Q: What does r2SCAN+rVV10 give for a 4-atom Ag cluster on bare Si(100), with buckled dimers (p(2×2)) (lowest form found, unreacted with the surface) (remark: this method missed its lab check)?
A: The per-atom energy with the bulk metal as zero is 0.27 eV, the binding energy per atom relative to free atoms (positive = bound) is 2.90 eV and the E_2 + E_2 − E_N (adsorbed clusters, N the total number of atoms) is 0.09 eV.

Task: estimate the rev-vdW-DF2 result for a 2-atom Au cluster on a free monolayer of MoS2, with one top S in 16 missing (lowest form found, unreacted with the surface) (remark: the same calculation in r2SCAN+rVV10 missed its lab check).
Answer: per-atom energy with the bulk metal as zero 0.73 eV and binding energy per atom relative to free atoms (positive = bound) 2.64 eV

Q: What does r2SCAN+rVV10 give for the Mo_n cluster (n = 4) on silylated α-cristobalite SiO2(101) (OSiMe3 coverage 2.4 nm⁻², OH coverage 2.4 nm⁻²) (putative global minimum, unreacted with the surface) (remark: this method missed its lab check; may include a change of the surface itself; an atom lies within the surface; rests on an intact structure that is metastable against reacting with the surface)?
A: The per-atom energy with the bulk metal as zero is 3.57 eV, the binding energy per atom relative to free atoms (positive = bound) is 2.41 eV and the E_2 + E_2 − E_N (adsorbed clusters, N the total number of atoms) is 2.62 eV.

Task: estimate the r2SCAN+rVV10 result for a 2-atom Rh cluster on chlorinated monoclinic HfO2(-111), with 2.3 terminal Cl and 6.9 bridging Cl per nm² (lowest-energy structure found, surface reactions included) (remark: this method missed its lab check; an atom lies within the surface; it reacts with the surface, and a lower structure may well be missing).
Answer: per-atom energy with the bulk metal as zero 2.03 eV and binding energy per atom relative to free atoms (positive = bound) 3.75 eV

Q: What does r2SCAN+rVV10 give for a 2-atom Pd cluster on TiN(111), with a full layer of NH in the places of the next N (lowest form found, unreacted with the surface) (remark: this method missed its lab check; this method wrongly makes the bulk metal magnetic; an idealized termination; the flat form isn't level)?
A: The per-atom energy with the bulk metal as zero is 2.67 eV.

Task: estimate the GGA-PBEsol result for Rh ad-cluster of 6 atoms on Ti(0001) (putative global minimum, unreacted with the surface) (remark: the same calculation in r2SCAN+rVV10 missed its lab check; a larger cell may hold a lower, longer shape; the program warned about an electronic state; the slab's magnetism may be an artefact).
Answer: per-atom energy with the bulk metal as zero -0.94 eV, binding energy per atom relative to free atoms (positive = bound) 7.61 eV, E_4 + E_2 − E_N (adsorbed clusters, N the total number of atoms) 0.00 eV and E_3 + E_3 − E_N (adsorbed clusters, N the total number of atoms) -0.01 eV